DFT results

- monoclinic ZrO2 [P2_1/c, No. 14], (Ge_Zr + Ga_Zr) complex, charge 0, spin 1/2, about C1 symmetry, nucleus: Zr with 7 O at 2.09 to 2.25 Å, 3.36 Å from the atom with the most spin: DD-PBE0 on HSE06 geometries (remark: a lower, rearranged state exists; the isotropic part lacks core polarization) anisotropic component (A∥ − A_iso)/2 of the ⁹¹Zr hyperfine tensor 0.21 MHz